DFT results

crystal, space group, system, method, remark, result
Li2PbF6, P-31m, -, r2SCAN meta-GGA, doubtful, hole eff. mass (directional harmonic avg.) 5.931 m_0
(100)-oriented GaRb4I5 surface, I4, film thickness 16.9 Å, DFT (PBEsol), -, E_vac − E_VBM 4.9 eV
AlLiO2, R3m, -, r2SCAN meta-GGA, -, static dielectric constant ε0 7
Sr5Sb4O15, P-3m1, -, LAK, -, calculated E_gap 0.6 eV
(100)-oriented TaNa3S4 surface, I-42m, film thickness 9.2 Å, r2SCAN meta-GGA, -, E_vac − E_VBM 5.8 eV
(10-10)-oriented Bi2BaLi4 surface, R-3m, film thickness 7.0 Å, vdW-DF3-opt1, "doubtful: the cells may differ in a second way, such as a distortion that only some of them made, so their differences needn't come from the stated change", workfunction 3.2 eV
Cd2SiGePAs3, P1, -, r2SCAN meta-GGA, -, crystallographic density Dx 5.048 g cm⁻³; mean distance to the closest neighbouring atom 2.389 Å; a-axis lattice constant 5.876 Å; unit cell dimension b 5.916 Å; cell length c 6.876 Å; mean Si–neighbor distance (4 nearest neighbors) 2.337 Å
IrUSi, Pnma, "He(i)⁰, periodic cell with 24 atoms", DFT (PBEsol), -, D(E) averaged from about 0.4 eV below to about 0.4 eV above EF 1.669 states/eV per atom; spin polarisation in the vicinity of the Fermi level 46.75 %; total magnetic moment per cell 9.56 μ_B